DFT-LDA gives orthorhombic Zn3MgSe3Te [Amm2] an electron band mass of 0.11 m0.
r2SCAN meta-GGA predicts that Na3LiH4Te4 [P1] (remark: doubtful) has an electron band mass of 0.45 m0.
DFT-LDA gives RbCsSc2Te4 [P-6m2] an electron band mass of 0.70 m0.
r2SCAN+rVV10 gives GeC2N2S2 [P-1] an electron band mass of 0.94 m0.
DFT (PBEsol) predicts that rhombohedral Sn2LiNaCl6 [R3] has an electron band mass of 1.16 m0.
DFT-LDA predicts that orthorhombic PtCs2Cl2Br2 [Pmm2] (remark: doubtful) has an electron band mass of 0.98 m0.
BEEF-vdW gives rhombohedral Al4CdP4Te [R3m] an electron band mass of 0.37 m0.
DFT-LDA gives Hg2SiGeP4 [I-4] an electron band mass of 0.07 m0.
DFT (PBEsol) predicts that tetragonal La3O4Br [P4/mmm] has an electron band mass of 0.48 m0.
r2SCAN+D3(BJ) predicts that orthorhombic YLaO2BrI [Imm2] (remark: doubtful) has an electron band mass of 0.97 m0.
r2SCAN+D4 gives TlLiCa3O4 [Cm] an electron band mass of 0.99 m0.
r2SCAN meta-GGA predicts that orthorhombic Al2In2P3Sb [Amm2] has an electron band mass of 0.16 m0.
DFT (PBEsol) gives dolomite-type MgSrC2O6 an electron band mass of 1.37 m0.
r2SCAN meta-GGA predicts that SrZrO2Te [P4mm] has an electron band mass of 0.42 m0.
DFT (PBEsol) gives monoclinic ThCdK2Te2S2 [P2/m] an electron band mass of 0.57 m0.
DFT-LDA predicts that MgB2S4 [I4/m] has an electron band mass of 0.58 m0.
r2SCAN meta-GGA predicts that cubic Ni4Lu3YSb4 [P-43m] has an electron band mass of 0.71 m0.
r2SCAN meta-GGA predicts that tetragonal PoAl2S4 [I4/m] (remark: doubtful) has an electron band mass of 0.98 m0.
r2SCAN meta-GGA gives SrHfIrAl [F-43m] an electron band mass of 0.75 m0.
DFT-LDA gives monoclinic Ga2In2SSe3 [Cm] an electron band mass of 0.10 m0.
DFT-LDA gives orthorhombic In2SSe2 [Imm2] an electron band mass of 0.10 m0.
optPBE-vdW gives BaSrSTe [R3m] an electron band mass of 0.42 m0.
r2SCAN+D3(BJ) gives cubic Zn3NF3 [Pm-3m] an electron band mass of 0.29 m0.
DFT (PBEsol) predicts that monoclinic AlHgSeBr [Cm] has an electron band mass of 0.22 m0.
DFT (PBEsol) gives tetragonal Ca4AsSe2Cl [I4/mmm] (remark: doubtful) an electron band mass of 0.39 m0.
r2SCAN meta-GGA predicts that CuHg2AlTe4 [Cm] has an electron band mass of 0.05 m0.
DFT-LDA gives rhombohedral MgPO3 [R-3] an electron band mass of 0.92 m0.
r2SCAN+rVV10 predicts that triclinic Al2CdZnCl8 [P1] has an electron band mass of 0.74 m0.
r2SCAN meta-GGA gives CdBeSSe [P3m1] an electron band mass of 0.24 m0.
DFT-LDA predicts that rhombohedral MgBa4S5 [R-3m] has an electron band mass of 0.40 m0.
DFT (PBEsol) gives rhombohedral Li4SSe [R-3m] an electron band mass of 0.38 m0.
r2SCAN+D3(BJ) predicts that orthorhombic Ga2S2BrI [Pmm2] (remark: doubtful) has an electron band mass of 0.45 m0.